Task: estimate the rev-vdW-DF2//r2SCAN+rVV10 result for the reaction Sn (second layer) + Si (top layer) → Sn (top layer) + Si (second layer) (direct exchange between the top two layers; the two bonded atoms swap places directly, with no adatom or vacancy to help) on Cl-covered Si(001)-2×1, strained by +3.0% in its plane (2.51 nm² cell) (remark: not checked against measurements).
Answer: reaction energy 0.09 eV

Task: estimate the DFT (r2SCAN) result for fcc Au with a Σ19 (532)[-111] symmetric tilt grain boundary.
Answer: radius of the largest interstitial hole, to the nearest nucleus 2.35 Å

Q: What does DFT (r2SCAN) give for a freestanding 0.46-nm-diameter nanowire oriented along the [10-10] direction of WC [No. 187] (8-atom W4C4 repeat unit)?
A: The share of the bulk's bonds lost in the ideal cut (bonds of up to 2.64 Å) is 50 % and the share of undercoordinated atoms in the ideal cut is 100 %.

Task: estimate the r2SCAN-D4//ωB97X-D3(BJ) result for gaseous MoCl5(NHtBu) (name: (tert-butylamido)pentachloromolybdenum) (remark: not checked against measurements).
Answer: anion vertical detachment energy (the anion is in loosely held pieces) 3.70 eV